Calculated properties

When CaCdZn in P-6m2 is calculated with DFT (r2SCAN), the calculated VBM–CBM gap is 0.00 eV. We ran hybrid DFT (HSE06) on tetragonal MgP2Zn2 in P42/nmc, no. 137 and found that its calculated VBM–CBM gap is 1.76 eV. When ZrI3 in P-62c is calculated with hybrid DFT (HSE06), the calculated VBM–CBM gap is 1.27 eV. We ran r2SCAN+U on tetragonal MnO6SbSr2 in I4/m, no. 87 and found that its calculated VBM–CBM gap is 0.81 eV. When LaB3O6 in P21 is calculated with hybrid DFT (HSE06), the calculated VBM–CBM gap is 7.16 eV. We ran HSEsol on tetragonal Al2NaSbTe2 in I-4m2, no. 119 and found that its calculated VBM–CBM gap is 1.74 eV. We ran DFT (r2SCAN) on rock salt lithium chloride in Fm-3m, no. 225 and found that its calculated VBM–CBM gap is 7.26 eV. Experimentally, it has a band gap of 9.4 eV (rock salt, mostly low-temperature values). We ran hybrid DFT (HSE06) on monoclinic CdHg2Te4Tl2 in Cc, no. 9 and found that its calculated VBM–CBM gap is 1.08 eV. When NbPSe3 in R-3 is calculated with r2SCAN+rVV10, the calculated VBM–CBM gap is 0.10 eV. When tetragonal aluminum antimonate (AlSbO4) in P-421m, no. 113 is calculated with hybrid DFT (HSE06), the calculated VBM–CBM gap is 3.66 eV. We ran DFT (r2SCAN) on rhombohedral FeMn2NbO6 in R3, no. 146 and found that its calculated VBM–CBM gap is 1.00 eV. When HgGaBS4 in I-4 is calculated with hybrid DFT (HSE06), the calculated VBM–CBM gap is 2.49 eV. We ran hybrid DFT (HSE06) on tetragonal Br4PtTl2 in P4/mmm, no. 123 and found that its calculated VBM–CBM gap is 1.87 eV. When Mn5Cl8 in C2/m is calculated with r2SCAN+U+rVV10, the calculated VBM–CBM gap is 0.28 eV. We ran hybrid DFT (HSE06) on monoclinic CaGeI4 in C2/m, no. 12 and found that its calculated VBM–CBM gap is 3.03 eV. We ran hybrid DFT (HSE06) on orthorhombic CaO5PtSc2 in Cmcm, no. 63 and found that its calculated VBM–CBM gap is 3.01 eV. We ran DFT (r2SCAN) on orthorhombic GaYb in Cmcm, no. 63 and found that its calculated VBM–CBM gap is 0.00 eV. When rhombohedral HgMgO2 in R-3m, no. 166 is calculated with hybrid DFT (HSE06), the calculated VBM–CBM gap is 3.30 eV. When tetragonal MnSi2Ti2 in P4/mbm, no. 127 is calculated with DFT-PBE, the calculated VBM–CBM gap is 0.00 eV. When tetragonal Ga2MgTe4 in I-4, no. 82 is calculated with HSEsol, the calculated VBM–CBM gap is 2.13 eV. We ran hybrid DFT (HSE06) on T2-Al2C2Mg and found that its calculated VBM–CBM gap is 2.49 eV. When LaPuOF5 in P-6m2 is calculated with DFT (r2SCAN), the calculated VBM–CBM gap is 0.78 eV. We ran hybrid DFT (HSE06) on tetragonal I4K2Sr in I-42d, no. 122 and found that its calculated VBM–CBM gap is 4.71 eV. We ran hybrid DFT (HSE06) on trigonal lanthanum oxyselenide (La2O2Se) in P-3m1, no. 164 and found that its calculated VBM–CBM gap is 3.40 eV. We ran hybrid DFT (HSE06) on cadmium telluride (CdTe) and found that its calculated VBM–CBM gap is 1.49 eV. When it is measured, the band gap is 1.5 eV (sphalerite, at Γ). We ran r2SCANh on tetragonal LiNaO in I4/mmm, no. 139 and found that its calculated VBM–CBM gap is 2.80 eV. We ran DFT-PBE on K2SrFeH6 in Fm-3m and found that its calculated VBM–CBM gap is 1.05 eV. We ran r2SCAN+rVV10 on monoclinic BCsSbSe3 in C2/m, no. 12 and found that its calculated VBM–CBM gap is 1.76 eV. When trigonal KMnNi2P2 in P-3m1, no. 164 is calculated with DFT (r2SCAN), the calculated VBM–CBM gap is 0.00 eV. When monoclinic MnSe2Tl2 in C2/m, no. 12 is calculated with hybrid DFT (HSE06), the calculated VBM–CBM gap is 1.49 eV. When BaP2O6 in P-31m is calculated with DFT-PBE, the calculated VBM–CBM gap is 4.99 eV. We ran DFT (r2SCAN) on MgPdSi in Pnma and found that its calculated VBM–CBM gap is 0.00 eV.